## intermetallic YNb2Al4 [I4/mmm], neutral antisite Nb on the Al sublattice, 28-site supercell
DFT-r2SCAN results
remark: doubtful: the average over energy may be far from the value at the Fermi level itself, and can even change the other way
electronic density of states near the Fermi level (within about 0.4 eV): 0.577 states/eV per atom

## intermetallic Ni7Zn3 [C2/m]
BEEF-vdW results
electronic density of states near the Fermi level (within about 0.4 eV): 1.021 states/eV per atom
spin polarization P close to the Fermi level: -26.95 %
maximum site-projected spin moment: 0.315 Bohr magnetons

## barium gallium tin antimonide (BaGaSnSb3) [P21/m], neutral Sb-site vacancy (next to 3 Sn), 24-site supercell
DFT-HSE06 results
electronic density of states near the Fermi level (within about 0.4 eV): 0.223 states/eV per atom

## Pd3NiSn6 [P21/c], neutral Sn interstitial, 40-atom cell
optB88-vdW results
electronic density of states near the Fermi level (within about 0.4 eV): 0.405 states/eV per atom

## intermetallic Y4CoCu3 [Pmm2], Fe incorporated on the Cu sublattice (site 3 of 3), site fraction 1/12
DFT-PBEsol results
electronic density of states near the Fermi level (within about 0.4 eV): 0.852 states/eV per atom

## Zr6C2N [P-31m], Nb incorporated on the Zr sublattice, site fraction 1/18
DFT-HSE06 results
remark: doubtful: the cells may differ in a second way, such as a distortion that only some of them made, so their differences needn't come from the stated change
electronic density of states near the Fermi level (within about 0.4 eV): 0.536 states/eV per atom

## Ba2As [Pnma], neutral Ba vacancy (10-fold site), 24-atom cell
r2SCAN+SOC results
electronic density of states near the Fermi level (within about 0.4 eV): 0.736 states/eV per atom

## Fe4CoB2Si [Fmmm]
DFT-HSE06 results
electronic density of states near the Fermi level (within about 0.4 eV): 0.334 states/eV per atom
spin polarization P close to the Fermi level: -47.98 %
maximum site-projected spin moment: 2.718 Bohr magnetons

## intermetallic Y2PtZn3 [Pmm2], neutral Zn-site vacancy (next to 1 Pt and 2 Zn), 24-site supercell
DFT-r2SCAN results
electronic density of states near the Fermi level (within about 0.4 eV): 0.619 states/eV per atom

## TiHfPd6 [P4/mmm]
mBEEF results
electronic density of states near the Fermi level (within about 0.4 eV): 0.599 states/eV per atom

## intermetallic TaSn2 [I4/mcm], neutral antisite Sn on the Ta sublattice, 24-site supercell
DFT-PBEsol results
electronic density of states near the Fermi level (within about 0.4 eV): 0.565 states/eV per atom

## intermetallic Au3Cu4InSn8 [P3m1]
DFT-HSE06 results
electronic density of states near the Fermi level (within about 0.4 eV): 0.344 states/eV per atom

## Ti2RhPtCu2Al2 [P-4m2], neutral Pt-site vacancy, 32-site supercell
DFT-PBEsol results
electronic density of states near the Fermi level (within about 0.4 eV): 0.626 states/eV per atom

## La3Ni3Au3Sn5Sb [P1], close pair
r2SCAN+SOC results
electronic density of states near the Fermi level (within about 0.4 eV): 0.397 states/eV per atom

## intermetallic MgV2Ga4 [I4/mmm]
DFT-PBEsol results
electronic density of states near the Fermi level (within about 0.4 eV): 0.575 states/eV per atom

## ZrTiSn2S4Se4 [P-1]
r2SCAN+D3(BJ) results
electronic density of states near the Fermi level (within about 0.4 eV): 0.220 states/eV per atom
enthalpy of mixing ΔH_mix from the C2/m end members ZrSnS2Se2 and TiSnS2Se2: 3.270 meV atom⁻¹